Computed values

Al_4 cluster adsorbed on Rh(111), lowest-energy structure lying parallel to the surface; DFT-PBEsol; closest Al···Al contact within the cluster: 2.75 angstrom; nearest-neighbour distance to surface Rh: 2.40 angstrom; cluster net charge from Bader analysis: 4.55 e; net spin magnetization of the cluster by Hirshfeld partitioning: 0.0 Bohr magnetons; adhesion energy relative to the free cluster frozen in its supported geometry (positive = bound): 13.69 eV
a 4-atom Al cluster on Pt(111), lowest flat-lying form; r²SCAN+rVV10 (remark: the program warned about an electronic state); closest Al···Al contact within the cluster: 2.80 angstrom; nearest-neighbour distance to surface Pt: 2.39 angstrom; cluster net charge from Bader analysis: 5.69 e; net spin magnetization of the cluster by Hirshfeld partitioning: 0.0 Bohr magnetons; adhesion energy relative to the free cluster frozen in its supported geometry (positive = bound): 15.17 eV
Al_4/α-cristobalite SiO2(101) with 4.9 single Si–OH groups per nm², lowest-energy structure lying parallel to the surface; r²SCAN+rVV10 (remark: may include a change of the surface itself; the flat form isn't level); closest Al···Al contact within the cluster: 2.49 angstrom; nearest-neighbour distance to surface O: 2.00 angstrom; cluster net charge from Bader analysis: 0.35 e; net spin magnetization of the cluster by Hirshfeld partitioning: 0.0 Bohr magnetons; adhesion energy relative to the free cluster frozen in its supported geometry (positive = bound): 1.12 eV
Al_4 on single-layer WSe2, most stable isomer not lying flat on the surface; r²SCAN+rVV10; closest Al···Al contact within the cluster: 2.46 angstrom; nearest-neighbour distance to surface Se: 2.58 angstrom; cluster net charge from Bader analysis: 0.91 e; net spin magnetization of the cluster by Hirshfeld partitioning: 0.0 Bohr magnetons; adhesion energy relative to the free cluster frozen in its supported geometry (positive = bound): 1.24 eV
Al_6 adsorbed on 4H-SiC(0001) precovered with 1 ML of H (one atop each topmost Si), lowest-energy structure lying parallel to the surface; r²SCAN+rVV10; closest Al···Al contact within the cluster: 2.57 angstrom; nearest-neighbour distance to surface H: 2.68 angstrom; cluster net charge from Bader analysis: 0.12 e; net spin magnetization of the cluster by Hirshfeld partitioning: 0.0 Bohr magnetons; adhesion energy relative to the free cluster frozen in its supported geometry (positive = bound): 0.68 eV
4-atom Al nanocluster on the CH3-capped Si(111) surface, one CH3 per top Si atom, most stable isomer not lying flat on the surface; r²SCAN+rVV10; closest Al···Al contact within the cluster: 2.52 angstrom; nearest-neighbour distance to surface H: 2.47 angstrom; cluster net charge from Bader analysis: 0.07 e; net spin magnetization of the cluster by Hirshfeld partitioning: 0.0 Bohr magnetons; adhesion energy relative to the free cluster frozen in its supported geometry (positive = bound): 0.31 eV
a 6-atom Al cluster on Cu(111), lowest flat-lying form; r²SCAN+rVV10; closest Al···Al contact within the cluster: 2.65 angstrom; nearest-neighbour distance to surface Cu: 2.38 angstrom; cluster net charge from Bader analysis: 3.73 e; net spin magnetization of the cluster by Hirshfeld partitioning: 0.0 Bohr magnetons; adhesion energy relative to the free cluster frozen in its supported geometry (positive = bound): 12.05 eV
a 5-atom Al cluster on TiN(111), with a full layer of O in the places of the next N, lowest heaped or upright form; r²SCAN+rVV10 (remark: an idealized termination); closest Al···Al contact within the cluster: 2.58 angstrom; nearest-neighbour distance to surface O: 1.85 angstrom; cluster net charge from Bader analysis: 5.64 e; net spin magnetization of the cluster by Hirshfeld partitioning: 0.8 Bohr magnetons; adhesion energy relative to the free cluster frozen in its supported geometry (positive = bound): 9.89 eV
Al_5 cluster adsorbed on Ti(0001), lowest-energy structure lying parallel to the surface; DFT-PBEsol (remark: the program warned about an electronic state; the slab's magnetism may be an artefact); closest Al···Al contact within the cluster: 2.66 angstrom; nearest-neighbour distance to surface Ti: 2.58 angstrom; net spin magnetization of the cluster by Hirshfeld partitioning: 0.0 Bohr magnetons; adhesion energy relative to the free cluster frozen in its supported geometry (positive = bound): 13.45 eV
a 5-atom Al cluster on monolayer 1T-PtSe2, lowest flat-lying form; r²SCAN+rVV10 (remark: the flat form isn't level); closest Al···Al contact within the cluster: 2.53 angstrom; nearest-neighbour distance to surface Se: 2.48 angstrom; net spin magnetization of the cluster by Hirshfeld partitioning: 0.4 Bohr magnetons; adhesion energy relative to the free cluster frozen in its supported geometry (positive = bound): 4.69 eV
Al_4 cluster adsorbed on Ru(0001), most stable isomer not lying flat on the surface; r²SCAN+rVV10 (remark: the program warned about an electronic state); closest Al···Al contact within the cluster: 2.56 angstrom; nearest-neighbour distance to surface Ru: 2.41 angstrom; cluster net charge from Bader analysis: 3.11 e; net spin magnetization of the cluster by Hirshfeld partitioning: 0.0 Bohr magnetons; adhesion energy relative to the free cluster frozen in its supported geometry (positive = bound): 10.84 eV